With transition-state theory with Eckart tunneling on PW6B95-D3(BJ)//ωB97X-D3(BJ), we obtain for the gas-phase reaction WCl5 + CH3OH → W(CH3O)Cl4 + HCl (remark: the same calculation in ωB97M-V missed its lab check on rates; overstated, as the saddle lies below the reactants; strong spin-orbit coupling is left out) a log₁₀[k_∞(100 °C)/(cm³ molec⁻¹ s⁻¹)] of -13.7, a log₁₀[k_∞(200 °C)/(cm³ molec⁻¹ s⁻¹)] of -13.7, a log₁₀[k_∞(300 °C)/(cm³ molec⁻¹ s⁻¹)] of -13.7 and a log₁₀[k_∞(400 °C)/(cm³ molec⁻¹ s⁻¹)] of -13.7. With rev-vdW-DF2, we obtain for the reaction 2 MoOCl4(g) + 7 SiH2Cl2(g) → MoSi2(s) + MoO2Cl2(g) + 5 SiCl4(g) + 7 H2(g) (remark: this method missed its lab check, putting depositions too far uphill) an E_elec(products) − E_elec(reactants) of -5.37 eV, a reaction free energy ΔG(T = 200 °C, p_i = 1 bar for each gas) of -6.94 eV, a reaction free energy ΔG(T = 300 °C, p_i = 1 bar for each gas) of -7.21 eV and a reaction free energy ΔG(T = 400 °C, p_i = 1 bar for each gas) of -7.48 eV. Calculations on an O vacancy (V_{O}) in ZnO (zinc oxide) (lowest-energy structure taken separately for each charge) with DD-r2SCAN (remark: not checked against measurements) yield a lowest principal value of the force dipole tensor at defect charge q = 0 (positive when it dilates the crystal) of -8.5 eV, a second-largest principal component of the elastic dipole tensor for charge state 0 (positive if the defect expands the lattice) of -8.5 eV and a largest principal value of the elastic dipole tensor in charge state 0 (positive for lattice expansion) of -8.0 eV. With r2SCAN, we obtain for the F interstitial (F_{i}) in monoclinic hafnium oxide (net magnetization 1 μB (q = 0), 0 μB (q = -1), metastable geometry for q = -1) (remark: such values missed their lab check) an effective vibrational quantum ħΩ at charge 0 along the generalized coordinate Q between charge states 0 and -1 of 25 meV, an E(q = -1, R_eq of q = 0) − E(q = -1, R_eq of q = -1) of 1.70 eV, a Huang-Rhys parameter for charge state -1, from the relaxed geometry of charge state 0 of 53, an effective vibrational quantum ħΩ at charge -1 along the generalized coordinate Q between charge states 0 and -1 of 28 meV and a spectral width of the emission at T = 0 K (e⁻ capture, initial q = 0) of 0.61 eV. With PW6B95-D3(BJ)//ωB97X-D3(BJ), we obtain for gas-phase ligand exchange between RhCl(CO)2 and BH3 to form RhH(CO)2 and BH2Cl (remark: not checked against measurements) an enthalpy change from reactants to products at 298 K of -18.0 kJ/mol. With a collision-limit estimate on PBE0-D3(BJ), we obtain for the gas-phase reaction Zr(SiH3)Cl3 → Zr(SiH3)Cl2 + Cl (remark: not checked against measurements) a log10 k_∞ (s⁻¹), upper bound, 200 °C of -36.9, a log10 k_∞ (s⁻¹), upper bound, 300 °C of -27.4 and a log10 k_∞ (s⁻¹), upper bound, 400 °C of -20.7. With transition-state theory on rev-vdW-DF2//r2SCAN+rVV10, we obtain for the reaction Ta(NtBu)(NMe2)3 → C10H26N4Ta* + H* (by C-H scission; Ta(NtBu)(NMe2)3 = (tert-butylimido)tris(dimethylamido)tantalum) at a full inhibitor layer of (dimethylamino)trimethylsilane (bound by SiMe3(NMe2) → SiC5H14N* + ½ H2; 2.0 per nm²) on clean W(110) (cell footprint 1.48 nm², gas pressure set to 10 Pa) (remark: not checked against measurements; assumes that the H is carried off; the inhibitors move aside, over an unknown barrier; with estimated vibrations) a log10 of the site-normalised net rate (s⁻¹) at 150 °C, parallel reactions not considered of -15.8, a log10 of the site-normalised net rate (s⁻¹) at 250 °C, parallel reactions not considered of -14.1 and a log10 of the site-normalised net rate (s⁻¹) at 350 °C, parallel reactions not considered of -12.9. Calculations on the reaction N2H4* → 2 NH2* on Mo(110) precovered with 1.1 PhEt per nm² (1.75 nm² cell, PhEt: ethylbenzene) with r2SCAN+rVV10//rev-vdW-DF2 (remark: not checked against measurements) yield a ΔE of reaction with adsorbates at infinite separation of -2.91 eV. With r2SCAN+rVV10, we obtain for Y-substituted m-phase ZrO2 (P21/c) with an Y cation fraction of 6.25% and a compensating O-vacancy fraction of 1.56% (on a (001) polar-phase template at -3% epitaxial strain, in its own energetically favored orientation, one Zr30Y2O63 quasirandom configuration) a volume/cation of 34.25 Å^3 and a half the trace of the in-plane stress tensor (tensile positive) of -13.1 GPa. With one-shot HSE06 on r2SCAN+rVV10 orbitals and geometries, we obtain for a free-standing SnO2(101) thin film (rutile, P42/mnm, 6 cation layers) (added O coverage of 1 per 27 Å² on each face, bound as peroxide) (remark: not checked against measurements; a one-shot gap may be too wide; the k-mesh can miss a band edge) an electron affinity from the bulk CBM, averaged over both surfaces of 6.65 eV. Calculations on the surface reaction C2H5* → C2H4* + H* on the Al-terminated γ-TiAl(110) surface with optB88-vdW//rev-vdW-DF2 (remark: not checked against measurements) yield a ΔE of reaction with adsorbates at infinite separation of 0.35 eV. With r2SCAN + dilute-defect thermodynamics, we obtain for Al3Ti [I4/mmm] (0.2 at.% excess Al, D022 structure) (remark: this method missed its lab check on diffusion in compounds; uses lower magnetic states in which it wasn't relaxed) an apparent c-axis diffusion activation energy at 300 °C, Ti antisite–vacancy complex mechanism, formation plus migration of 7.01 eV. Calculations on a rutile TiO2 supercell (8 formula units) with 1 Zr substituting for Ti ((001) film at +2% biaxial strain, space group P1, the ideal rutile cell's axes a ≤ b, single domain at 0 K and fixed strain) with PBEsol (remark: the same calculation in r2SCAN+rVV10 missed its lab check; functionals disagree on how polar it is; the cell is polar, so this may be a frozen ferroelectric's response; undoped rutile TiO2 comes out much too soft) yield an average static permittivity ⟨ε_s⟩ of 177, a static dielectric constant ε_s normal to the film plane of 207, an a-axis static dielectric constant of 133, a static permittivity in the b direction of 191 and a static dielectric constant along c of 207. Calculations on a Zn atom (bonded to 4 O; 3.74 Å from the defect) at an O vacancy holding one H (charge +1; as H on metal; the missing O was bonded to 1 In, 1 Ga and 1 Zn; nearest metals Ga at 1.8 Å, Zn at 2.0 Å, In at 2.5 Å, Zn at 3.3 Å and In at 3.8 Å) in amorphous 5:1:6 indium-gallium-zinc oxide with r2SCAN (remark: not checked against measurements; a learned potential made the glass; without the cell's charged background, about 0.2 eV higher per unit of positive charge; with the core hole its sign may differ) yield an initial-state ΔBE(Zn 1s) vs. the Zn mean in the defect-free film of 0.15 eV and an initial-state contribution to the Zn 1s binding energy shift, referenced to the same atom with no defect present of -0.06 eV. With HSE06, we obtain for Ga on Si's site next to interstitial H in α-quartz SiO2 [P3221] (charge +1, spin 1/2, about C1 symmetry, nucleus: Si with 4 O at 1.60 to 1.64 Å, 3.86 Å from the atom with the most spin) (remark: HSE06, which gave the structure, may spread the hole too far; the isotropic part lacks core polarization) a ²⁹Si HFC A_xx (principal value of smallest magnitude) of 3.32 MHz, a middle principal silicon-29 HFC value by magnitude of 4.70 MHz and a ²⁹Si HF tensor principal value A_ii (largest in magnitude) of 4.85 MHz. With r2SCAN+rVV10, we obtain for Yb-doped wurtzite GaN with Yb on 33.3% of cation sites (no applied stress, one quasirandom Ga32Yb16N48 supercell, single-domain homogeneous reversal by way of the h-BN-type structure) (remark: not checked against measurements) a polarisation switching barrier of 238.7 meV per formula unit, a ΔE between final and initial polarization states, E_final − E_initial, with dopants kept on their original sites of 1.3 meV per formula unit and a spontaneous polarization P_s (half the switched charge along c) of 109.4 μC cm⁻². Calculations on the gas-phase ion-pair formation e⁻ + GeHMeCl → GeHMe⁺ + Cl⁻ + e⁻ with B2GP-PLYP-D3(BJ)//ωB97X-D3(BJ) (remark: not checked against measurements) yield a reaction threshold energy from thermochemistry at 0 K of 7.91 eV. Calculations on V3PN [Cmcm] with PBEsol + Boltzmann transport (remark: the same calculation in r2SCAN missed its lab check; the phonons aren't converged; the mean free path is too short for Boltzmann transport to be reliable) yield a ρ_ph along the a axis at 373 K of 98.3 micro-ohm cm, a ρ_ph along the b axis at 373 K of 144 micro-ohm cm, a c-axis phonon-limited resistivity at 373 K of 70.4 micro-ohm cm and a direction-averaged phonon-limited resistivity at 373 K of 95.8 micro-ohm cm. With r2SCAN+rVV10, we obtain for SiH3(NiPr2) on the bare p(2×2)-reconstructed Si(100) surface with buckled dimers (molecular adsorbate, areal density 0.85 nm⁻²) (remark: this method missed its lab check; at best metastable, as a reacted form is lower in r2SCAN+rVV10) a binding energy to the surface (negative if bound) of -1.16 eV. Calculations on the reaction Ru(chd)(CO)3 → Ru(chd)(CO)3* (between the inhibitors; Ru(chd)(CO)3 = tricarbonyl(1,3-cyclohexadiene)ruthenium) at a full inhibitor layer of ethanol (bound by EtOH → C2H5O* + ½ H2; 5.7 per nm²), less one molecule per cell, on clean Ru(0001) (supercell area of 1.57 nm²) with rev-vdW-DF2//r2SCAN+rVV10 (remark: not checked against measurements; other bonds change too) yield a ΔE_r for forming the adsorbed products from the non-interacting reactants of -2.15 eV. Calculations on the dissociation of adsorbed SiCl into adsorbed Cl and Si on Rh(111) with rev-vdW-DF2 (remark: this method missed its lab check) yield a transition-state energy relative to the adsorbed reactant of 0.75 eV. Calculations on the reaction CH2Cl2(g) → CHCl2(g) + H(g) with B2GP-PLYP-D3(BJ)//ωB97X-D3(BJ) (remark: not checked against measurements) yield a D_0 of 3.97 eV. Calculations on aqueous [Ti(C8H5O4)(OH)3(H2O)2] (distorted octahedral, singlet, ligand bound by 1 carboxyl O, protonated at carboxyl O; ligand, in any protonation state: phthalate) with B3LYP-D4/C-PCM with no outer waters yield a Ti-O(carboxy) bond length of 2.061 Å, a minimum titanium–oxygen bond length to an OH ligand of 1.809 Å, a longest Ti–O(hydroxo) distance of 1.845 Å, a shortest Ti–OH2 bond length of 2.239 Å and a Ti–H2O bond length (max) of 2.247 Å. Calculations on a Ga atom (bonded to 4 O at 1.80 to 1.93 Å) in In-Ga-O in the amorphous phase (In:Ga at. ratio 1:1) (quenched structure 2, no defects) with HSE06 on r2SCAN geometries (remark: such values missed their lab check; a learned potential made the glass; the sign means little, as η is near 1) yield a C_Q(⁷¹Ga) of -22.9 MHz. Calculations on the reaction In* + 3 F* + 2 CO(g) → In vacancy + InF3(CO)2(g) at a top In atom (originally bonded to 3 O and 3 F) on surface-fluorinated bixbyite In2O3(111) (F coverage: 3.4 atoms/nm²) (cell area 1.78 nm²) with RPBE//r2SCAN+rVV10 (remark: not checked against measurements) yield an overall reaction energy, normalised to the number of atoms removed of 3.35 eV. With optB88-vdW//r2SCAN+rVV10, we obtain for the reaction [C6H6N]* + Hf(NMe2)4 → NMe2* + [C6H6N]Hf(NMe2)3 (Hf(NMe2)4 = tetrakis(dimethylamido)hafnium) at a full inhibitor layer of aniline (bound by aniline + OH* → C6H6N* + H2O; 2.7 per nm²) on amorphous MoO3 with 4.1 OH/nm² (model of the native oxide on Mo) (supercell area of 1.46 nm²) (remark: not checked against measurements; a structure isn't fully relaxed; an inhibitor lifts off the surface, over an unknown barrier; from a constrained structure, not a true saddle; its electronic state is in doubt; one patch of a glass that a learned potential made) a transition-state energy referenced to the reactants at infinite separation of -1.11 eV and an activation energy from the adsorbed state of 0.92 eV. Calculations on Ni3Ta [Pmmn] (geometry optimized at the r²SCAN level, axis convention a < c < b) with LAK yield a ballistic-limit conductance per cross-sectional area, current crossing the (001) plane of 0.324 ×10¹⁵ S/m², a ballistic-limit conductance per cross-sectional area, current crossing the (100) plane of 0.591 ×10¹⁵ S/m², a ballistic-limit conductance per cross-sectional area, current crossing the (010) plane of 0.674 ×10¹⁵ S/m², a ballistic-limit conductance per cross-sectional area, current crossing the (110) plane of 0.587 ×10¹⁵ S/m², a ballistic-limit conductance per cross-sectional area, current crossing the (101) plane of 0.520 ×10¹⁵ S/m² and a ballistic-limit conductance per cross-sectional area, current crossing the (011) plane of 0.530 ×10¹⁵ S/m². Calculations on the F–Si complex (F_{i}–Si_{Ga}) in GaN (gallium nitride) (net charge 0 e) with r2SCAN yield a Bader atomic charge at a single N site (distance to defect centre: 1.8 Å) of -1.78 e, a N Bader charge averaged over 2 atoms located 1.9 Å from the center of the defect of -1.82 e, a Ga Bader charge averaged over 2 atoms located 2.5 Å from the center of the defect of 1.68 e, a Ga Bader charge averaged over 2 atoms located 2.7 Å from the center of the defect of 1.61 e, a Bader atomic charge at a single N site (distance to defect centre: 2.7 Å) of -1.81 e and a N Bader charge averaged over 3 atoms located 3.0 Å from the center of the defect of -1.59 e. With LAK on r2SCAN geometries, we obtain for an O atom (bonded to 2 In and 1 Zn at 1.95 to 2.06 Å) in amorphous 3:1:2 indium-gallium-zinc oxide (quenched structure 7, no defects) (remark: such values missed their lab check; a learned potential made the glass) a NQCC C_Q for ¹⁷O of 4.68 MHz. Calculations on aluminum-doped Hf0.5Zr0.5O2 in the polar Pca2_1 phase, Al on 6.25% of cation sites with compensating V_O on 1.56% of O sites (single-domain (111) epitaxial film at -1% in-plane biaxial strain, single Hf15Zr15Al2O63 SQS, 1 ∥ long axis, 3 ∥ polarization defined relative to the fluorite phase) with r2SCAN+rVV10 (remark: not checked against measurements) yield an out-of-plane d33,f of a substrate-clamped film of -7.24 pm/V. With HSE06//r2SCAN+rVV10, we obtain for the reaction HF(g) → HF(surface, split or whole) on surface obtained by adsorbing 0.9 HF per nm² on bare a-Al2O3 (cell area 1.11 nm²) (remark: not checked against measurements; a rebuilt layer, which a real surface needn't reach; one patch of a glass that a learned potential made) a mean differential reaction energy over the range from zero to this coverage of -2.54 eV. With r2SCAN+rVV10, we obtain for the reaction Ni* + 2 Cl* + TMEDA(g) → NiCl2(TMEDA)(g) (TMEDA = tetramethylethylenediamine) at the added Ni atom (originally bonded to 4 Cl) on NiCl2(10-14) with an extra NiCl2 formula unit (cell area 1.44 nm²) (remark: not checked against measurements) an overall reaction energy, normalised to the number of atoms removed of -1.02 eV.